crystal & symmetry & theory & calculated smallest direct band-gap energy E$_g$,dir [eV] \\
\hline
Au$_2$CdGeTeSe$_3$ & Cm & HSE06 hybrid DFT & 0.44 \\
Sn$_2$As$_2$Te$_5$ & P$\bar{3}$m1 & HSE06 hybrid DFT & 0.30 \\